crystal  symmetry  functional  remark  formation energy per atom [eV/atom]
trigonal Nb2VAu9  P-3m1  r2SCAN+D3(BJ)-ATM  -  0.13
rhombohedral Bi2CrAlO6  R3  r2SCAN  -  -2.05
orthorhombic Ra2Fe4AsP3  Amm2  r2SCAN  -  -0.57
monoclinic Cs4AuCuAs2  C2/m  HSE06  doubtful: it includes the strain energy of another functional's geometry  -0.46
trigonal SiBiS3  P-31m  r2SCAN+rVV10  -  -0.61
trigonal ordered MoS1.5Se0.5  P3m1  SevenNet-0 (machine-learned potential)  doubtful: it includes the strain energy of another functional's geometry  -0.85
CsKLi4AsP  Pmm2  LDA  -  -0.64
tetragonal Ti4RhCu  P4/mmm  PBEsol  -  -0.36